First-principles data

According to r2SCAN meta-GGA, the Ru interstitial in cubic Mo₃Si [Pm3̄n, no. 223] has a Bader charge of Ru of -1.64 e, a magnetic moment of Ru of 0 μB, a relaxation volume of 22.4 Å³, a shortest Ru-Si distance of 2.11 Å and a shortest Ru-Mo distance of 2.44 Å.
According to r²SCAN on r²SCAN+rVV10 geometries, a surface Ru atom (bonded to 9 Ru, and to O of the adsorbate; level with the adsorbate-free surface's top heavy atom) beside intact adsorbed tBuOH on pristine ruthenium (0001) substrate (coverage 0.99 × 10¹⁴ cm⁻²) has a Bader charge of Ru (ground state) of 0.12 e and a Bader charge of Ru (with the core hole, counting its charge) of -0.17 e.